Computed values

NiRu [P4/mmm, tetragonal]; PBEsol; density 11.14 g/cm³; mean distance to the nearest neighbour 2.562 Å; lattice constant a 2.562 Å; lattice constant c 3.629 Å; mean distance from the Ru site to its 12 nearest neighbours 2.563 Å